Computed values

| Compound | Case | Method | Remark | ¹⁷O quadrupole coupling constant (C_Q) [MHz] |
|---|---|---|---|---|
| amorphous In-Ga mixed oxide with a molar In-to-Ga ratio of 1:1 | O atom (bonded to 2 In and 1 Ga at 1.82 to 2.09 Å), quenched, defect-free, sample ID 8 | HSE06 on r2SCAN geometries | such values missed their lab check; a learned potential made the glass | 5.06 |
| amorphous In-Zn mixed oxide with a molar In-to-Zn ratio of 1:2 | O atom (bonded to 2 In and 2 Zn; 3.16 Å from the defect) at an O vacancy holding two H (charge 0; as two H on metals; the missing O was bonded to 2 In and 2 Zn; nearest metals In at 2.1 Å, Zn at 2.2 Å, Zn at 2.4 Å, In at 2.8 Å and Zn at 3.0 Å) | HSE06 on r2SCAN geometries | such values missed their lab check; a learned potential made the glass; includes a lasting rearrangement of the glass | 3.41 |